Calculated properties

rev-vdW-DF2 predicts that the reaction Rh(CH2CHCH2)(CO)2* → Rh(CH2CHCH)(CO)2* + H* on Rh(111) precovered with 6.0 NH per nm² (1.01 nm² cell) (remark: the layer rearranges into a higher form than its reference, and a lower one may exist) has a breaking C-H bond distance at the TS of 1.66 angstrom, a ν‡ (magnitude of the imaginary frequency, fixed slab) of 566 cm⁻¹, a net QTAIM charge on the adsorbate in the transition state of -0.41 e and a ZPE difference between transition state and initial state of -0.14 eV.

rev-vdW-DF2 gives Ir(100): cyclo[C(O)CCH₂CHCCCH₂CH₂]* → cyclo[C(O)CCHCHCCCH₂CH₂]* + H* a breaking C-H bond distance at the TS of 1.66 angstrom, a ν‡ (magnitude of the imaginary frequency, fixed slab) of 833 cm⁻¹, a net QTAIM charge on the adsorbate in the transition state of -0.90 e and a ZPE difference between transition state and initial state of -0.17 eV.